DFT results

ScAlTaNbO8 (Cm)
functional: DFT-PBEsol
CBM effective mass: 1.15 m_0

FeCoB2 (P2_1/m), (0 1 0) face, thickness t = 6.0 Å
functional: PET-OMat-S (machine-learned potential)
surface energy σ: 3.04 J/m^2

LiCr3O8 (Pnnm), Mg_Li, 1-in-4 replacement
functional: DFT-PBEsol
remark: not the ground state
substitutional energy: -1.21 eV

Ge3Si3N8 (R3), V_N^0 (next to 2 Ge and 1 Si), periodic cell with 28 atoms
functional: DFT-PBE
average outward relaxation of the first-neighbor shell around the defect: -0.092 Å
greatest distance moved by any host atom: 0.278 Å

GaAl5PSb3As2 (Pm)
functional: DFT-PBE
CBM effective mass: 0.09 m_0

hafnium titanate (Pmc2_1), Cu_i^0, 24-atom supercell, elemental reference states
functional: SevenNet-0 (machine-learned potential)
remark: doubtful
formation energy: 2.01 eV

MgBe3O4 (Cm)
functional: DFT-PBE
bulk modulus K: 171 GPa

Al7GaP2As6 (Imm2)
functional: PET-OMAD-S (machine-learned potential)
volume: 22.2 Å³ per atom

rock-salt cadmium(II) telluride (Fm-3m), (1 1 0) face, thickness t = 6.4 Å
functional: DFT-PBE
mean nearest-neighbour (NN) spacing: 3.006 Å
film thickness (nucleus to nucleus): 4.330 Å
shortest interatomic distance: 2.950 Å

In2AlN3 (P3m1), V_In^0 (site 2 of 2), periodic cell with 24 atoms
functional: LAK
total spin moment per cell: 3 Bohr magnetons
largest atomic spin magnetic moment: 0.596 Bohr magnetons

MgZn7O8 (Fm-3m)
functional: rigid-ion Morse (force field)
excess enthalpy over a mechanical mixture of Fm-3m ZnO and Fm-3m MgO: 0.92 meV atom⁻¹

2H graphite (carbon), V_C^0 (site 1 of 2), periodic cell with 36 atoms
functional: RPBE
remark: doubtful: the moment doesn't fit the electron count, so bands are partly filled on this k-mesh
total spin moment per cell: 0.758 Bohr magnetons
largest atomic spin magnetic moment: 0.087 Bohr magnetons

aluminium monoxycarbide (P-6m2), (11-20) face, thickness t = 8.6 Å
functional: DFT-PBE
IP: 5.09 eV

trigermanium tetranitride (I-43d)
functional: revTPSS
CBM effective mass: 0.20 m_0

TiNbCN (P4/mmm), (1 1 0) face, thickness t = 4.3 Å
functional: DFT-PBEsol
mean nearest-neighbour (NN) spacing: 2.075 Å
film thickness (nucleus to nucleus): 2.289 Å
shortest interatomic distance: 2.014 Å

TiMo (Cmmm), (0 1 0) face, thickness t = 6.9 Å
functional: revPBE
calculated energy gap: 0.00 eV

SnZrS2Se2, 2D sheet
functional: DFT-PBEsol
length of lattice vector a: 3.687 Å
length of lattice vector b: 6.545 Å
mean nearest-neighbour (NN) spacing: 2.605 Å
thickness between the outermost atoms: 3.226 Å
mean nearest-neighbour (NN) distance of zirconium for a coordination number of 6: 2.612 Å

SnSb2Te4 (R-3m)
functional: HSEsol
calculated width of the largest electronic gap close to EF: 0.419 eV
calculated E_LUMO − E_HOMO: 0.419 eV

Cu2ScGaO4 (P-3m1), Ga_i^0, periodic cell with 32 atoms
functional: DFT-PBE
calculated E_LUMO − E_HOMO: 0.000 eV

KYS2 (R-3m), (11-20) surface, 4.1 Å film
functional: r2SCAN+D3(BJ)
E_vac − E_CBM: 2.00 eV

SnPbGe2Si2 (Cm)
functional: DFT (LDA)
D(E) averaged from about 0.4 eV below to about 0.4 eV above EF: 0.093 states/eV per atom
excess enthalpy over a mechanical mixture of Cm SnGeSi and Cm PbGeSi: 7.574 meV atom⁻¹

Cu2InScO4 (P-3m1), V_Sc^0, 32-atom supercell, elemental reference states
functional: DFT-PBEsol
formation energy: 11.10 eV

CsTeSeO6 (Imma), neutral Cs vacancy, 36-atom cell, from the pure elements
functional: PET-OMat-S (machine-learned potential)
formation energy: 4.38 eV

Pb2PF (R-3m), (11-20) surface, 8.3 Å film
functional: DFT (LDA)
IP: 4.29 eV

PtPd2Ni3Si3 (Amm2), (0 1 0) face, thickness t = 10.5 Å
functional: MACE-MPA-0 (machine-learned potential)
surface energy σ: 1.66 J/m^2

Fe2CoAl (P4/mmm)
functional: EAM (force field)
remark: doubtful: it relaxed to a cell whose proportions differ from the given one's by over 8%
elastic constant C44: 89.89 GPa

MgTiGeO5 (Amm2), Cu_Mg (site 2 of 2), 1-in-6 replacement
functional: DFT-PBEsol
calculated width of the largest electronic gap close to EF: 1.242 eV
calculated E_LUMO − E_HOMO: 0.683 eV

AuIn4 (Ccce)
functional: DFT-PBEsol
D(E) averaged from about 0.2 eV below to about 0.2 eV above EF: 0.396 states/eV per atom

PdSe2 (Pa-3), As substituting for Se, 1 in 16
functional: SCAN
D(E) averaged from about 0.4 eV below to about 0.4 eV above EF: 0.523 states/eV per atom

Zr2Pt2GeSi (R3m)
functional: DFT-PBEsol
CBM effective mass: 1.14 m_0

Ag2AuSn (P3m1)
functional: PBEsol+SOC
remark: doubtful
D(E) averaged from about 0.4 eV below to about 0.4 eV above EF: 0.318 states/eV per atom

ZrSi3O8 (P3), V_O^0 (site 4 of 4), 36-atom supercell, elemental reference states
functional: DFT-PBE
remark: doubtful: it includes the strain energy of another functional's geometry
formation energy: 5.25 eV